Calculated properties

Formula  Symmetry  System  Method  Remark  Highest optical phonon frequency at Γ [cm^-1]
NaScMnCl6 (sodium scandium manganese chloride)  P312, trigonal  -  HSE06  without LO-TO splitting  309
SrTiPd2Al intermetallic  I-4m2, tetragonal  -  HSE06  without LO-TO splitting  287
La6IrO12 (lanthanum iridium oxide)  R-3, rhombohedral  +2.4% uniaxial strain along [0001]  PBEsol  without LO-TO splitting  645
PdAg intermetallic  P-6m2, hexagonal  -  r2SCAN  without LO-TO splitting  195